amorphous indium gallium zinc oxide with an atomic ratio of In:Ga:Zn = 2:1:1, In atom (bonded to 6 O; 2.69 Å from the defect) at an O vacancy (charge 0; the missing O was bonded to 2 In and 1 Ga; nearest metals In at 1.6 Å, In at 1.8 Å, In at 2.7 Å, Ga at 2.8 Å and Ga at 3.4 Å) by r²SCAN (remark: such values missed their lab check, which had only other elements; a learned potential made the glass) -> indium-115 quadrupolar coupling C_Q -131 MHz, quadrupolar asymmetry 0.26
amorphous indium gallium zinc oxide with an atomic ratio of In:Ga:Zn = 4:1:1, In atom (bonded to 5 O; 2.76 Å from the defect) at interstitial H (charge +1; as a hydroxyl; nearest metals In at 2.3 Å, In at 2.6 Å, Zn at 2.6 Å, In at 2.6 Å and In at 2.8 Å) by r²SCAN (remark: such values missed their lab check, which had only other elements; a learned potential made the glass) -> indium-115 quadrupolar coupling C_Q -162 MHz, quadrupolar asymmetry 0.47
amorphous InGaZnO4, In atom (bonded to 5 O at 2.04 to 2.33 Å), defect-free, quenched sample 3 by r²SCAN (remark: such values missed their lab check, which had only other elements; a learned potential made the glass; the sign means little, as η is near 1) -> indium-115 quadrupolar coupling C_Q 233 MHz, quadrupolar asymmetry 0.90
amorphous In-Ga oxide (In:Ga = 1:5), In atom (with a share of the trapped electrons; neighbours O at 2.13, 2.14, 2.15, 2.24 and 2.49 Å; nearest metal Ga at 2.92 Å; 2.0 Å from the defect) at an O vacancy (charge 0; the missing O was bonded to 2 In and 2 Ga; nearest metals In at 2.0 Å, In at 2.0 Å, Ga at 2.1 Å, Ga at 2.5 Å and Ga at 3.1 Å) by LAK on r2SCAN geometries (remark: such values missed their lab check, which had only other elements; a learned potential made the glass) -> indium-115 quadrupolar coupling C_Q 228 MHz, quadrupolar asymmetry 0.33